amorphous TiO2 with 4.1 OH/nm², reaction MoOCl4 → MoOCl3* + Cl*, at a gas pressure of 10 Pa, in a 1.46 nm² simulation cell by transition-state theory on r2SCAN+rVV10 (remark: this method missed its lab check on sticking probabilities; a lower path may exist; one patch of a glass that a learned potential made) => lg(A/s⁻¹) for the forward reaction of the adsorbed reactant, T = 250 °C 11.9, common logarithm of the forward reaction rate coefficient (per second, from the adsorbed state) at 250 °C 6.8